Computed values

Crystal	Space group	experimental value	Theory	E$_{f}$ [eV per atom]
Bi$_{8}$W$_{44}$Zr$_{8}$K$_{5}$	No. 123	-	r2SCAN+rVV10	0.0
GaCdCu$_{2}$O$_{4}$	No. 121	-	r2SCAN meta-GGA	-1.1
TiTa6Fe6	R-3m	-	r2SCAN meta-GGA	-0.1
Co2VAl	Fm-3m	-	r2SCAN meta-GGA	-0.4
La$_{2}$KTe$_{3}$	No. 71	-	r2SCAN+rVV10	-1.7
thortveitite-type cadmium pyrovanadate	-	-	r2SCAN meta-GGA	-2.2
barium monoxide (BaO)	No. 194	BaO (Fm-3m): formation enthalpy -133 kcal/mol, or -2.88 eV/atom (298 K)	r2SCAN meta-GGA	-2.7
Ag$_{2}$Sr$_{3}$S$_{4}$	No. 166	-	r2SCAN+rVV10	-1.7
ThCeO$_{4}$	No. 164	-	r2SCAN meta-GGA	-3.9
K3SbSe3	P213	-	r2SCAN+rVV10	-1.1
TiFeCo2	Fm-3m	-	r2SCAN meta-GGA	-0.3
Rh$_{5}$Ag$_{18}$GdF$_{36}$	No. 12	-	r2SCAN meta-GGA	-1.6